{"compound": "Hf4TaN4", "space_group": "I4/m", "method": "TM", "DOS within ~0.2 eV of EF [states/eV per atom]": 0.282}
{"compound": "VCsAs2Se7", "space_group": "C2, No. 5", "system": "lattice parameters set to CsVAs2S7 values", "method": "PBEsol+DMFT", "largest screened d-shell local moment in the paramagnetic phase [Bohr magnetons]": 1.124, "instantaneous d-shell moment (maximum over sites) [Bohr magnetons]": 2.062, "m*/m_band": 2.068}
{"compound": "In3Cu4Ni4Pd", "space_group": "P3m1, No. 156", "method": "r2SCAN-L", "remark": "doubtful: it includes the strain energy of another functional's geometry", "ΔHf [eV/atom]": -0.02}
{"compound": "Ni4V3", "space_group": "I4/mmm, No. 139", "method": "DFT (PBEsol)", "atomic volume [Å^3/atom]": 11.4}